At the r2SCAN+rVV10 level, Ag2SnTe2 in Pm shows a formation energy of -0.1 eV/atom.